First-principles data

At the PBEsol ΔSCF on r2SCAN+rVV10 geometries level, an N atom (in H8NSi3; bonded to 3 Si) of the adsorbed product of the step O-H* + SiH3(NSi2H6) → O-SiH2(NSi2H6)* + H2 on non-crystalline SiO2 carrying 4.1 OH per nm² of surface (adsorption density 0.69 nm⁻²) (remark: its lab check passed, but had no case like this; one small patch, and a learned potential made the glass; the surface is metastable, as it has a lower form; the product may have lower forms) shows a core-level N 1s binding energy (from the vacuum level of the adsorbate-free surface, calibrated to one measured line) of 403.69 eV.

According to HSE06 ΔSCF on r2SCAN+rVV10 geometries, a surface N atom (bonded to Si, and to W of the adsorbate; accepting an H bond from N; 0.1 Å below the adsorbate-free surface's top heavy atom) beside the adsorbed product of the step N-H* + WF6 → N-WF5* + HF on Si3N4(0001) (β phase, NH2: 6.0 nm⁻², NH: 6.0 nm⁻²) (adsorption density 0.67 nm⁻²) (remark: its lab check passed, but had no case like this; the product may have lower forms) has a core-level N 1s binding energy (from the vacuum level of the adsorbate-free surface, calibrated to one measured line) of 400.54 eV and a core-level N 1s binding-energy shift (relative to the substrate's own line) of 0.11 eV.